Within r²SCAN, CaLaIr$_2$Zn [Imm2, orthorhombic] is found to have an unscreened Drude ħω_p of 3.37 eV, a minimum unscreened ħω_p over polarizations of 2.98 eV, a lowest bulk plasmon energy of 12.18 eV, a solar absorptance at zero transmittance of 49 %, a luminous transmittance T$_{lum}$ for a 10 nm thin film of 30 % and an energy width ΔE of the hyperbolic window of 0.00 eV. Rb2TcI4Br2 [I4/mmm] was studied in r²SCAN+rVV10, where its effective mass of holes in the a–b plane equals 0.55 m_0 and its hole effective mass along [001] equals 27 m_0. Within r²SCAN, Ir$_2$Ga$_5$ [C2/c, monoclinic] is found to have a mean imaginary part of the interband dielectric function from 800 to 2500 nm of 18. Within r²SCAN, HfMoCr [Imma, orthorhombic] is found to have a total DOS at the Fermi energy calculated with SOC of 0.56 per eV per atom.